Ni2 Pt1 Sc1 (space group #123); DFT-r2SCAN; Fermi-level DOS including spin-orbit effects: 0.58 per eV per atom; cohesive energy per atom with spin-orbit coupling (SOC): 5.24 eV/atom
Hf3ZrRh2 (space group P4mm); DFT-r2SCAN; Fermi-level DOS including spin-orbit effects: 0.68 per eV per atom; cohesive energy per atom with spin-orbit coupling (SOC): 6.33 eV/atom